DFT results

Compound & Case & Method & Remark & net Bader charge of the carbon atom in the ground state [e] & Bader charge of C with the core hole (hole charge included) [e] & Bader electron gain ΔN of the adsorbate in response to core ionization (overestimates the transferred charge) \\
\hline
SiO$_{2}$ (amorphous, 4.1 surface OH per nm²) & C atom (bonded to 2 N, and to Si of the surface) of intact adsorbed 1,3-dimethylimidazol-2-ylidene, coverage 0.69 per nm² & r2SCAN on r2SCAN+rVV10 geometries & one small patch, and a learned potential made the glass; the surface is metastable, as it has a lower form; at best metastable, as a reacted form is lower & 0.66 & -0.21 & 0.16 \\